We ran ωB97M-V//ωB97X-D3(BJ) on the gas-phase electron-impact dissociative ionization e + IrHCl2 → IrCl2⁺ + H + 2e (remark: not checked against measurements) and found that its Eth (thermochemical, 0 K) is 12.69 eV.
We ran r2SCAN on HSE06 geometries on the C(N)-C(Si) associate in beta-trisilicon tetranitride (charge 0, spin 1/2, on the N site with 3 Si at a mean 1.73 Å, about Cs symmetry, nucleus: C with 3 N at 1.53 to 1.54 Å and 1 C at 1.55 Å, part of the defect, 1.55 Å from the atom with the most spin) (remark: in a test radical the isotropic part was over 25% off the all-electron value) and found that its isotropic HFCC for ¹³C is -31.4 MHz and its axial component b of the carbon-13 hyperfine tensor (A∥ = a + 2b) is 0.47 MHz.
When the reaction H2(g) + Cl* → H* + HCl(g) (exchange with a surface group; the molecule's H atom bonds to the surface group's Cl atom, and the rest of the molecule stays on the surface) at a surface Ga atom on otherwise clean GaN(11-20) (a neighbouring N bears H, 1.14 nm² cell) is calculated with r2SCAN+rVV10 (remark: the saddle covers only part of the step), the change in activation energy on including ZPE, with the adsorbed state as the initial state is -0.06 eV and the zero-point vibrational energy (ZPVE) correction to the TS energy, relative to the separated reactants is 0.04 eV.
We ran harmonic transition-state theory on r2SCAN+rVV10//rev-vdW-DF2 on RuH2(PF3)(a) → RuH(PF3)(a) + H(a) on the Al-terminated (100) face of RuAl (remark: the same calculation in rev-vdW-DF2 missed its lab check on barriers) and found that its log₁₀ of the forward rate constant kf (s⁻¹) at 200 °C is 3.8, its log₁₀ of the forward rate constant kf (s⁻¹) at 300 °C is 5.6, its log₁₀ of the forward rate constant kf (s⁻¹) at 400 °C is 6.8 and its log10 of the site-normalized backward rate constant in s⁻¹ at unit coverages, 300 °C is 13.0.